Calculated properties

When Cu at the Cd position in CdTe (net spin 1 μB at charge 0 and 0 μB at charge -1) is calculated with r²SCAN (remark: this method missed its lab check), the transition level above valence band (0/-1) is 0.23 eV and the transition level below conduction band (0/-1) is 0.94 eV. When CdTe (F-43m) is measured, the defect level above the valence band is 146 meV (for Cu, acceptor, Cd site, photoluminescence).
We ran PBE0-D4//rev-vdW-DF2 on gaseous SnC2H6S in the saturated vapor over solid Sn3(Me)6S3 (molecular crystal, space group P21/c, 8 formula units per primitive cell) (remark: the same calculation in rev-vdW-DF2 missed its lab check on differences between like compounds; melting and decomposition are ignored; this method overstates metal-organics' vapor pressures, on average over tenfold) and found that its mole fraction (at the temperature where the vapor pressure is 1 Torr) is 2.6e-16.
We ran CCSD(T)//ωB97X-D3(BJ) on the gas-phase EI fragmentation SiF3(OAc) + e⁻ → [OAc]⁺ (rearrangement ion) + SiF3 + 2e⁻ (remark: not checked against measurements) and found that its thermochemical threshold energy at 0 K is 13.14 eV.
We ran ωB97M-V/C-PCM//B3LYP-D4 on the cleavage of the B–O bond in the borosilicate glass model cluster B(OH)2-OSi(OH)3 by aqueous HF (no further explicit waters, etchant at 1 mol/L, associative path) (remark: this method missed its lab check) and found that its Gibbs energy of the reactant complex relative to the separated reactants (25 °C) is 8.7 kJ/mol, its Gibbs energy of the first intermediate relative to the separated reactants (adduct, 25 °C) is 83.8 kJ/mol, its Gibbs energy of the second transition state relative to the separated reactants (H transfer, 25 °C) is 99.4 kJ/mol, its Gibbs energy of the second intermediate relative to the separated reactants (adduct, 25 °C) is 8.9 kJ/mol, its Gibbs energy of the third transition state relative to the separated reactants (B-O breaks and H transfer, 25 °C) is 105.3 kJ/mol and its Gibbs energy of the product complex relative to the separated reactants (25 °C) is -3.5 kJ/mol.
We ran r²SCAN + one-dimensional multiphonon theory with HSE06 coupling on Ir on Al's site in wurtzite AlN in P63mc (net spin 0 μB at charge +2 and 1 μB at charge +1) (remark: other routes probably dominate; such values missed their lab check badly, and real capture can be far faster) and found that its direct multiphonon capture cross-section at 300 K (hole capture at charge +1) is 4.7e-22 cm².
We ran ωB97M-V//ωB97X-D3(BJ) on gaseous P(NEtMe)2 (name: bis(ethylmethylamido)phosphorus) (remark: not checked against measurements) and found that its adiabatic ionization energy is 5.28 eV.
When Ga_i diffusion in zinc-blende BN (path: the lowest for long-range travel, charge +1) is calculated with HSE (remark: a rival form or path lies close; not checked against measurements), the lowest principal value of the saddle's elastic dipole less the ground state's orientation average (positive if it expands the crystal) is -29.4 eV, the middle principal value of the saddle's elastic dipole less the ground state's orientation average (positive if it expands the crystal) is -4.9 eV and the highest principal value of the saddle's elastic dipole less the ground state's orientation average (positive if it expands the crystal) is 35.6 eV.
We ran RPBE on rescaled r²SCAN geometries on an interstitial Cl atom in trigonal Nb2N in P-31m (most stable site, Cl taken from HCl with release of H2) (remark: not checked against measurements; the lowest interstitial has a host atom off its site, which may take a high barrier to reach; in the undisturbed crystal it would dissolve less, bind to vacancies more strongly and perhaps move faster) and found that its solution energy (without zero-point energy) is 5.08 eV and its solution energy (with zero-point energy from r2SCAN) is 5.10 eV.
We ran r²SCAN (VASP) on N solute atom at an Ge lattice site, coherent TB on (111), in cubic Ge in Fd-3m (charge 0, with its carrier, as in a heavily doped crystal) and found that its Bader charge of N (on the site nearest the fault plane) is -1.2 e, its shortest N-Ge distance (on the site nearest the fault plane) is 2.131 Å, its displacement of N off its site (on the site nearest the fault plane) is 0.01 Å, its Bader charge of N (far from the fault) is -1.2 e, its shortest N-Ge distance (far from the fault) is 2.128 Å and its displacement of N off its site (far from the fault) is 0.01 Å.
We ran GGA-PBEsol on Si at the O position in rhombohedral ZnInGaO4 in R3m (ordered model, (1 Zn + 3 In)-coordinated O site, charge +4, Si relaxed off the site, like an interstitial beside a vacancy) (remark: its small supercell probably lowers the symmetry) and found that its distance from Si to Zn (the nearest Zn among the neighbors of Si and of its starting site) is 5.06 Å.
When monoclinic (P21/c) HfO2 with Ca on 6.25% of the cation sites and Ta on 12.5% of the cation sites (stress-free, one quasi-random Hf26Ta4Ca2O64 cell) is calculated with r²SCAN (remark: not checked against measurements), the mean optical permittivity is 4.61.
We ran r²SCAN with HSE06 band edges on Pd on Si's site in ZrSiO4 in I41/amd (remark: such peaks were too low in GaN) and found that its emission peak if radiative (hole capture at charge -2) is 2.71 eV.
When an interstitial C atom in GaAs (neutral, 2 unpaired electrons, 1e20 defects/cm³, 300 K, relaxation-time approximation) is calculated with PBEsol (partly with r²SCAN force constants) + T-matrix and Boltzmann transport (remark: the same calculation in r2SCAN missed its lab check; leaves out scattering by the defect's spin or reorientation; from a small supercell, whose images affect the defect strongly), the phonon frequency (below which 50% of the heat is carried) is 1.2 THz and the phonon mean free path (below which 50% of the heat is carried) is 170 nm.
We ran ωB97X-D3(BJ) on the gas-phase proton-transfer reaction RhCl2F + HF → RhClF2 + HCl and found that its reaction entropy at 298 K and 1 bar is -4.6 J/(mol K) and its zero-point contribution to the reaction enthalpy is -4.2 kJ/mol.
When a complex of Al at the Hf position and Ti at the Hf position in monoclinic HfO2 in P21/c (charge -1) is calculated with r²SCAN, the Bader charge of O (one atom 3.0 Å from the defect's centre, the higher in value of 2 sorts there) is -1.33 e, the Bader charge of Hf (mean over 2 atoms 3.2 Å from the defect's centre) is 2.65 e, the Bader charge of O (one atom 3.2 Å from the defect's centre) is -1.33 e, the Bader charge of O (one atom 3.3 Å from the defect's centre) is -1.42 e, the Bader charge of O (one atom 3.7 Å from the defect's centre) is -1.33 e and the Bader charge of O (one atom 4.2 Å from the defect's centre) is -1.31 e.
When P at the O position in tetragonal PbTiO3 (on the 2c site with 2 Ti neighbours at a mean 1.97 Å) is calculated with r²SCAN, the distance from the P atom to its nearest neighbour, Ti (charge -1) is 2.28 Å and the displacement of the P atom from the lattice site (charge -1) is 0.25 Å.
When the ligand-exchange reaction Cu(iPr-AMD) + TiCl4 → CuCl + Ti(iPr-AMD)Cl3 in the gas phase (iPr-amd: N,N'-diisopropylacetamidinate) is calculated with collision theory for hard spheres 5 Å across (remark: not checked against measurements; no saddle was found, and the real rate may be far lower; the pair may be trapped as a complex), the log10 of an upper bound on the rate constant in cm³ molecule⁻¹ s⁻¹ (100 °C, high-pressure limit) is -9.7, the log10 of an upper bound on the rate constant in cm³ molecule⁻¹ s⁻¹ (200 °C, high-pressure limit) is -9.6, the log10 of an upper bound on the rate constant in cm³ molecule⁻¹ s⁻¹ (300 °C, high-pressure limit) is -9.6 and the log10 of an upper bound on the rate constant in cm³ molecule⁻¹ s⁻¹ (400 °C, high-pressure limit) is -9.5.
When Ta at the Σ3 (111)[1-10] symmetric tilt grain boundary (coherent twin) in fcc Rh (1.33 solute atoms per nm²) is calculated with r²SCAN (remark: this method missed its lab check), the segregation energy from its most stable site in bulk Rh (negative if bound) (most stable site) is -0.08 eV.
When H2O* → OH* + H* on Ru(10-15) at a DMBD precoverage of 1.2 nm⁻² (1.69 nm² cell, dmbd: 2,3-dimethylbutadiene) is calculated with rev-vdW-DF2 (remark: not checked against measurements), the reaction energy (each species adsorbed separately) is -0.94 eV.
We ran r²SCAN on tetragonal ZrO2 in P42/nmc (tetragonal structure, in tension along [110], other stresses relaxed) (remark: past the first instability in r2SCAN) and found that its transverse strain (along [001], at 20% tensile strain) is 2.3 %, its transverse strain (along [001], at 22.5% tensile strain) is 3.1 %, its transverse strain (along [001], at 25% tensile strain) is 4.1 %, its transverse strain (along [001], at 27.5% tensile strain) is 5.2 %, its transverse strain (along [001], at 30% tensile strain) is 6.4 % and its transverse strain (along [001], at 32.5% tensile strain) is 7.6 %.
When the etch step (*N)2(*NH)SiF + HF(g) → (*N)2SiF2···*NH2 (HF adding across the Si-N back bond (to *NH); biaxially strained by -2%) on β-Si3N4(0001) (NH2: 6.0 nm⁻², NH: 6.0 nm⁻²) (1.44 nm² cell) is calculated with HSE06-D3(BJ)//r²SCAN+rVV10 with a CCSD(T) cluster correction (remark: r2SCAN+rVV10 missed its lab check on barriers; a lower path may exist), the activation barrier (from the adsorbed state) is 1.69 eV.
We ran GGA-PBEsol on the band of the torsion of OH bonded to Hf (one mode per cell) at the reacting site after the step O-Hf(NEtMe)(OH)2* + H2O → O-Hf(OH)3* + HNEtMe (earlier: Hf(NEtMe)4 binds at O-H and loses NEtMe as HNEtMe, then H2O replaces the grafted group's NEtMe with OH, releasing HNEtMe (twice)) on low-cristobalite SiO2(101) (single-silanol coverage: 4.9 nm⁻²) (1.6 nm² cell) (remark: not checked against measurements; the product may have lower forms; less sure, as it couples to atoms that were held; rough, from few k-points) and found that its infrared intensity (per cell, summed over both in-plane directions) is 30 km/mol.
When a-InGaZnO (In:Ga:Zn = 4:2:3) with one O atom replaced by Cl (at an O site originally bonded to Ga at 1.89 Å, Ga at 1.92 Å, In at 2.29 Å, In at 2.30 Å) is calculated with HSE06 (relaxed in HSE06) (remark: a learned potential made the glass; not checked against measurements; one site in one model; may include the glass's own relaxation), the Fermi level, counted upwards from the conduction band minimum, at which the ion takes two electrons and parts into a neutral O vacancy and a distant ion (charge +1) is 0.48 eV.
We ran r²SCAN on HSE06 geometries on a complex of antisite C on the Si sublattice and interstitial C in 4H-SiC (4H polytype, charge -1, spin 1/2, on the quasi-cubic site of Si, about Cs symmetry, nucleus: C with 1 C at 1.54 Å and 3 Si at 1.88 to 1.99 Å, 1.54 Å from the atom with the most spin) and found that its net spin on the atom (in its Voronoi cell) is 0.016 electrons.
We ran r²SCAN on an O atom (bonded to 1 In and 2 Ga; 3.72 Å from the defect) at interstitial H (charge +1; as a hydroxyl; nearest metals Ga at 2.4 Å, Ga at 2.5 Å, Ga at 3.2 Å, Ga at 3.2 Å and In at 3.5 Å) in amorphous 2:3:1 indium-gallium-zinc oxide (remark: such values missed their lab check; a learned potential made the glass; includes a lasting rearrangement of the glass) and found that its quadrupole coupling C_Q of ¹⁷O is 5.99 MHz and its field-gradient asymmetry η is 0.26.
When ZnSe in F-43m (in shear on (111) along [11-2], other stresses relaxed) is calculated with HSE06 on r²SCAN geometries (remark: on a coarse k-mesh that may miss the band edges), the band gap (at r2SCAN's highest stress) is 1.12 eV.
When the decomposition of surface-bound CH3CH2I to surface-bound CH2CH2I and H on Mo(110) with 10.7 coadsorbed F atoms per nm² (1.12 nm² cell) is calculated with rev-vdW-DF2 (remark: this method missed its lab check on clean surfaces' barriers; the layer has a lower arrangement that the search missed; the barrier may be too high, as the path starts above the reactants' lowest state; the layer rearranges into a higher form than its reference, and a lower one may exist; the clean surface's value is doubtful), the energy of the transition state less that on the clean surface, both relative to the gas is 1.30 eV.
When the aqueous oxidation of the Si-H bond of Si-H on the dimer of a nine-atom cage cut from Si(100) and capped with H (a cluster model of silicon) by H2O2 with NH3 (3 further explicit waters, etchant at 1 mol/L, its parts already together, multistep oxidation) is calculated with PBE0-D3(BJ)/SMD//B3LYP-D4 (remark: this method missed its lab check; the change with temperature is unreliable), the log10 of the Eyring rate per bond in s⁻¹ (80 °C, 1 mol/L of preassociated etchant) is -3.1.
We ran rev-vdW-DF2 with HSE06 band edges on Li at the In position in tetragonal InAlP2 in P-4m2 (with the pure elements as reservoirs) (remark: not checked against measurements) and found that its formation energy with Fermi level in mid gap is 0.39 eV and its most stable charge with Fermi level in mid gap is -2 e.
When the first transition state in the aqueous oxidation of the Si-C bond of Si(OH)F2-CH2SiH3 (a cluster model of SiC or SiCO) by H2SO5 (3 further explicit waters, etchant at 1 mol/L, its parts already together, multistep oxidation; at this point: Si-O forms and H transfer) is calculated with B3LYP-D4/C-PCM, the Si-C distance (bond to the leaving group) is 1.853 Å, the magnitude of the imaginary frequency is 232 cm-1, the Si-O distance (forming bond) is 1.955 Å and the angle between the forming bond and the bond to the leaving group is 92 degrees.
We ran transition-state theory on RPBE with r²SCAN+rVV10's prefactor on a single Zr adatom at a B step (with a triangular microfacet) of Cu(111) (remark: the same calculation in r2SCAN+rVV10 missed its lab check on barriers; the adatom is metastable, as it's lower once it enters or rearranges the surface; the prefactor is assumed, and may be tenfold off; only a scale, as the barrier is under 3 kT) and found that its rate per path of descending the step by exchange (25 °C) is 7.3e+11 s⁻¹, its rate per path of descending the step by exchange (100 °C) is 8.8e+11 s⁻¹, its rate per path of descending the step by exchange (250 °C) is 1.1e+12 s⁻¹ and its rate per path of descending the step by exchange (400 °C) is 1.2e+12 s⁻¹.
We ran harmonic transition-state theory on optB88-vdW//rev-vdW-DF2 on the reaction Cu(P(CH3)3)(acac)* → Cu(acac)* + P(CH3)3* on Al-terminated θ-CuAl2(001) precovered with 2.7 CH3CH(CH2)CH3 per nm² (1.83 nm² cell, acac: acetylacetonate) (remark: the same calculation in rev-vdW-DF2 missed its lab check on clean surfaces' barriers; the saddle has no imaginary mode on a rigid slab; the surface itself rearranges; the search may have missed a lower arrangement of the layer; may be too fast, as any rise to the separated fragments isn't counted; further bonds break past the saddle) and found that its log10 of the reaction probability per collision from the gas (300 °C, if the layer doesn't block it) is 0.0.